Calculated properties

## LiAlO₂ (lithium aluminate) (space group R-3m, rhombohedral)
PBEsol+U+D3 results
remark: doubtful
hole mass (harmonic mean over directions): 1.211 m_e

## Pb2BiPS6 (space group C2/m)
r2SCAN+rVV10 results
remark: doubtful: it includes the strain energy of another functional's geometry
formation energy: -0.28 eV/atom